| Formula | Symmetry | System | Method | Remark | Result |
|---|---|---|---|---|---|
| titanium germanide TiGe | Fm3̄m, no. 225 | - | SCAN | - | computed energy gap 0.00 eV |
| magnesium cadmium lead oxide MgCdPb₂O₄ | Pm, no. 6 | +1.8% shear strain between [001] and [010] | DFT (PBE) | without LO-TO splitting | top zone-centre optical mode 559 cm-1 |
| delta′-NTi₂ | I4₁/amd, no. 141 | at 5 GPa | DFT (PBEsol) | - | ΔV/V -2.482 % |
| LaTiAl2O6 | P-3m1 | - | DFT (PBE) | - | N(E) within ~0.2 eV of E_F 0.366 states/eV per atom; spin polarisation in the vicinity of the Fermi level 99.86 %; highest spin moment of any atom 0.891 Bohr magnetons |
| ordered InAs₀.₅Sb₀.₅ | P3m1, no. 156 | - | SevenNet-l3i5 (machine-learned potential) | without LO-TO splitting | top zone-centre optical mode 197 cm-1 |
| matlockite-type ClFSr | - | +1.2% biaxial strain in the (001) plane | PET-MAD-S 1.6 (machine-learned potential) | - | energy relative to the unstrained structure 1.285 meV/atom; mean biaxial stress (tension positive) 0.843 GPa |
| lanthanum iron aluminum oxide LaFeAl₂O₆ | P4/mmm, no. 123 | - | DFT (r2SCAN) | - | highest spin moment of any atom 3.944 Bohr magnetons |
| CNV₂ | P4/mmm, no. 123 | -1.6% biaxial strain in the (110) plane | DFT (r2SCAN) | - | computed energy gap 0.00 eV |